formula & case & theory & remark & result \\
\hline
low quartz (silica) & carbon dopant on an oxygen site neighboring a boron dopant on a silicon site ($\mathrm{C_{O}}$–$\mathrm{B_{Si}}$), charge 0, C1 symmetry, local vibrational mode: the 3rd highest of 3, in a phonon gap & RPBE at r²SCAN's lattice & its lab check passed, but had no case like this; may lie within the host's longitudinal optical band & harmonic wavenumber 865 cm-1 \\
amorphous InGaZnO$_{4}$ (a-InGaZnO$_{4}$) & Zn atom (bonded to 4 O; 3.96 Å from the defect) at an O vacancy holding one H (charge +1; as H on metal; the missing O was bonded to 1 In, 1 Ga and 1 Zn; nearest metals Ga at 2.0 Å, Zn at 2.0 Å, In at 2.5 Å, Zn at 3.2 Å and In at 3.4 Å) & DFT-r2SCAN & not checked against measurements; a learned potential made the glass; without the cell's charged background, about 0.2 eV higher per unit of positive charge; with the core hole its sign may differ & Zn 1s binding energy shift without final-state effects, relative to the Zn average in the defect-free film 0.37 eV; initial-state zinc 1s core-electron binding energy minus that of the same atom without the defect 0.10 eV \\